1. TlGeI3 in Cmcm: PBE enthalpy of formation -0.57 eV/atom
2. GaAlN2 in P3m1: PBEsol enthalpy of formation -1.02 eV/atom